DFT results

ordered Hf0.5Zr0.5O2 (space group Pc, No. 7), cobalt replacing hafnium (CoHf), polar orthorhombic phase, Hf and Zr in alternate (001) planes, charge -1, spin 2, about C1 symmetry, nucleus: O with 2 Zr at 2.09 to 2.22 Å, 1 Co at 2.22 Å and 1 Hf at 2.23 Å, 2.22 Å from the atom with the most spin by PBEsol on HSE06 geometries -> a_iso(¹⁷O) -9.80 MHz, axial component of the ¹⁷O hyperfine tensor, (A∥ − A_iso)/2 -4.34 MHz, nuclear quadrupole coupling constant of ¹⁷O -1.81 MHz, Voronoi spin population of the atom 0.109 electrons
polar orthorhombic hafnium oxide (space group Pca21, No. 29), silicon replacing hafnium next to the oxygen vacancy (SiHf–VO), charge +1, spin 1/2, on the O site with 4 Hf at a mean 2.18 Å, about C1 symmetry, nucleus: O with 3 Hf at 2.04 to 2.14 Å, 5.08 Å from the atom with the most spin by HSE06 hybrid DFT (remark: the electron may be partly the host's own) -> a_iso(¹⁷O) -9.51 MHz, axial component of the ¹⁷O hyperfine tensor, (A∥ − A_iso)/2 -1.70 MHz, nuclear quadrupole coupling constant of ¹⁷O 2.04 MHz, asymmetry parameter η 0.30, Voronoi spin population of the atom 0.012 electrons, PAW-sphere s spin population of the atom 0.001 electrons
rutile TiO2 (space group P42/mnm), W on Ti's site, charge 0, spin 1, about Cs symmetry, nucleus: O with 3 Ti at 1.88 to 2.03 Å, 2.03 Å from the atom with the most spin by r2SCAN on HSE06 geometries (remark: in a test radical the isotropic part was over 25% off the all-electron value) -> a_iso(¹⁷O) 1.99 MHz, axial component of the ¹⁷O hyperfine tensor, (A∥ − A_iso)/2 -1.09 MHz
MgO (space group Fm-3m), Fe on Mg's site, charge -1, spin 3/2, about D2h symmetry, nucleus: O with 5 Mg at 2.00 to 2.08 Å and 1 Fe at 2.23 Å, 2.23 Å from the atom with the most spin, mean of 4 alike by HSE06 hybrid DFT -> a_iso(¹⁷O) -11.1 MHz, axial component of the ¹⁷O hyperfine tensor, (A∥ − A_iso)/2 -1.68 MHz, Voronoi spin population of the atom 0.023 electrons, PAW-sphere s spin population of the atom 0.004 electrons, p-projected spin magnetization within the atom's PAW sphere 0.014 electrons
alpha-Al2O3 (space group R-3c), La on Al's site next to Zr on Al's site, charge -1, spin 1, about C1 symmetry, nucleus: O with 2 Al at 1.72 to 1.80 Å, 1 Zr at 2.13 Å and 1 La at 2.16 Å, 2.13 Å from the atom with the most spin by DD-PBE0 on HSE06 geometries -> a_iso(¹⁷O) 3.01 MHz, axial component of the ¹⁷O hyperfine tensor, (A∥ − A_iso)/2 1.31 MHz, nuclear quadrupole coupling constant of ¹⁷O 3.14 MHz, Voronoi spin population of the atom 0.080 electrons
bixbyite indium oxide, beryllium replacing indium (BeIn), charge +1, spin 1, on the In site with 6 O at a mean 2.19 Å, about C1 symmetry, nucleus: O with 3 In at 2.14 to 2.27 Å, with the most spin, mean of 2 alike by HSE06 hybrid DFT (remark: a lower, rearranged state exists) -> a_iso(¹⁷O) -25.3 MHz, axial component of the ¹⁷O hyperfine tensor, (A∥ − A_iso)/2 -63.8 MHz, nuclear quadrupole coupling constant of ¹⁷O -13.0 MHz, asymmetry parameter η 0.07, Voronoi spin population of the atom 0.862 electrons, PAW-sphere s spin population of the atom 0.013 electrons
monoclinic zirconia, technetium replacing zirconium (TcZr), charge 0, spin 3/2, about C1 symmetry, nucleus: O with 3 Zr at 2.08 to 2.16 Å, 2.77 Å from the atom with the most spin by r2SCAN on HSE06 geometries (remark: in a test radical the isotropic part was over 25% off the all-electron value) -> a_iso(¹⁷O) -6.74 MHz, axial component of the ¹⁷O hyperfine tensor, (A∥ − A_iso)/2 -1.81 MHz
alpha-quartz SiO2 (space group P3221), As on Si's site next to Sn on Si's site, charge 0, spin 1/2, about C1 symmetry, nucleus: O with 1 Si at 1.63 Å and 1 As at 1.83 Å, 1.83 Å from the atom with the most spin by DD-PBE0 on HSE06 geometries (remark: this charge is never the stable one) -> a_iso(¹⁷O) -149 MHz, axial component of the ¹⁷O hyperfine tensor, (A∥ − A_iso)/2 -38.4 MHz, nuclear quadrupole coupling constant of ¹⁷O -6.35 MHz, Voronoi spin population of the atom 0.221 electrons
wurtzite ZnO (space group P63mc), Tc on Zn's site, charge +2, spin 1/2, about Cs symmetry, nucleus: O with 1 Tc at 1.90 Å and 3 Zn at 2.05 to 2.10 Å, 1.9 Å from the atom with the most spin, mean of 2 alike by DD-PBE0 on HSE06 geometries (remark: the ground state is unsure) -> a_iso(¹⁷O) 0.57 MHz, axial component of the ¹⁷O hyperfine tensor, (A∥ − A_iso)/2 -4.37 MHz, nuclear quadrupole coupling constant of ¹⁷O 4.28 MHz, Voronoi spin population of the atom 0.012 electrons
β-gallium oxide, calcium replacing gallium next to lithium replacing gallium (CaGa–LiGa), charge 0, spin 1/2, on the Ga site with 4 O at a mean 1.84 Å and the Ga site with 6 O at a mean 2.00 Å, about C1 symmetry, nucleus: O with 1 O at 1.31 Å, 1 Li at 1.92 Å and 1 Ga at 2.00 Å, 1.31 Å from the atom with the most spin by HSE06 hybrid DFT -> a_iso(¹⁷O) -40.9 MHz, axial component of the ¹⁷O hyperfine tensor, (A∥ − A_iso)/2 -76.7 MHz, nuclear quadrupole coupling constant of ¹⁷O -14.3 MHz, asymmetry parameter η 0.74, Voronoi spin population of the atom 0.425 electrons, PAW-sphere s spin population of the atom 0.008 electrons
HfSiO4 (space group I41/amd), F on O's site next to interstitial H, charge +1, spin 1/2, about C1 symmetry, nucleus: O with 1 Si at 1.61 Å and 2 Hf at 2.15 to 2.25 Å, 2.06 Å from the atom with the most spin by r2SCAN on HSE06 geometries (remark: this charge is never the stable one; in a test radical the isotropic part was over 25% off the all-electron value) -> a_iso(¹⁷O) -50.2 MHz, axial component of the ¹⁷O hyperfine tensor, (A∥ − A_iso)/2 -15.5 MHz
cubic yttrium oxide, tin replacing yttrium (SnY), charge -2, spin 1/2, on the Y site with 6 O at a mean 2.28 Å, about C3 symmetry, nucleus: O with 3 Y at 2.16 to 2.26 Å, 2.84 Å from the atom with the most spin, mean of 3 alike by PBEsol on HSE06 geometries (remark: this charge is never the stable one) -> a_iso(¹⁷O) -22.7 MHz, axial component of the ¹⁷O hyperfine tensor, (A∥ − A_iso)/2 -3.75 MHz, nuclear quadrupole coupling constant of ¹⁷O -1.55 MHz, Voronoi spin population of the atom 0.040 electrons